Calculated properties

P on Si's site with added H near the interface of HfSiO4 on Si(001), 3.2 Å into the Si from interface 1, the upper (001) face of Si against HfSiO4; TASK (remark: one site in one model; shallow levels aren't counted; its depth differs with its charge); stable charge with the Fermi level at the VBM of Si: 2 e; stable charge with the Fermi level at the CBM of Si: 0.00 e
S on the Si site near the interface of Si$_{4}$O$_{5}$N$_{2}$ on Si(001), 2.9 Å into the Si from interface 1; HISS (remark: one site in one model; shallow levels aren't counted); stable charge with the Fermi level at the VBM of Si: 2 e; stable charge with the Fermi level at the CBM of Si: 0.00 e
an O vacancy near the interface of Al2O3/SiO2 on Si(001), 1.4 Å into the amorphous SiO2 from interface 4, the lower (001) face of Si against SiO2, at a site bonded to 2 Si; HISS (remark: one site in one model; shallow levels aren't counted; includes a wider rearrangement of the stack); stable charge with the Fermi level at the VBM of Si: 2 e; stable charge with the Fermi level at the CBM of Si: 0.00 e
interstitial Si near the interface of SiO2 on Si(001) (model 3), 5.4 Å into the Si from interface 1, bonded to 4 Si at charge +2, bonded to 4 Si at charge -1; TASK (remark: one site in one model; shallow levels aren't counted; the defect moves or rebonds away from this site; its depth differs with its charge); stable charge with the Fermi level at the VBM of Si: 2 e; stable charge with the Fermi level at the CBM of Si: 0.00 e